First-principles data

Compound & Case & Theory & Remark & Result \\
\hline
reaction Rh(acac)(cod)* → Rh(acac)* + cod* on Rh(111) precovered with 23.5 B per nm² & 1.57 nm² cell, acac: acetylacetonate, cod: 1,5-cyclooctadiene & harmonic transition-state theory on optB88-vdW//rev-vdW-DF2 & the same calculation in rev-vdW-DF2 missed its lab check on clean surfaces' barriers; the layer has a lower arrangement that the search missed; the barrier may be far too high, as the path may not begin at the reactant's lowest pose; the surface itself rearranges; the layer rearranges into a higher form than its reference, and a lower one may exist; the search may have missed a lower arrangement of the layer; the path may rise further; only an estimate, as no saddle converged; may be too fast, as any rise to the separated fragments isn't counted & log10 of the reactive uptake coefficient per gas-surface collision at T = 300 °C 0.0 \\
the reaction chd* → cyclo[CH2CHCHCHCHCH]* + H* on Mo(110) precovered with 10.7 CO per nm² & 1.12 nm² cell, chd: 1,3-cyclohexadiene & harmonic transition-state theory on optB88-vdW//rev-vdW-DF2 & the same calculation in rev-vdW-DF2 missed its lab check on clean surfaces' barriers; any barrier to entering the layer is left out; may be too fast, as any rise to the separated fragments isn't counted & base-10 logarithm of the reaction probability per incident gas molecule at 300 °C, if not blocked by the layer -9.2 \\
*RuF5 → *RuF4 + *F on C2H5*-precovered Ru(0001), 4.9 C2H5* nm⁻² & slab cell with a surface area of 1.02 nm² & harmonic transition-state theory on RPBE//rev-vdW-DF2 & the layer has a lower arrangement that the search missed; the search may have missed a lower arrangement of the layer; any barrier to entering the layer is left out; may be too fast, as any rise to the separated fragments isn't counted; further bonds break past the saddle & base-10 logarithm of the reaction probability per incident gas molecule at 300 °C, if not blocked by the layer 0.0 \\
formation of Ir(CH2CHCH2)2* and CH2CHCH2* from Ir(CH2CHCH2)3* on iridium (211) precovered with CO at an areal density of 7.7 × 10¹⁴ cm⁻² & slab cell with a surface area of 1.82 nm² & harmonic transition-state theory on optB88-vdW//rev-vdW-DF2 & the same calculation in rev-vdW-DF2 missed its lab check on clean surfaces' barriers; any barrier to entering the layer is left out; may be too fast, as any rise to the separated fragments isn't counted & base-10 logarithm of the reaction probability per incident gas molecule at 300 °C, if not blocked by the layer 0.0 \\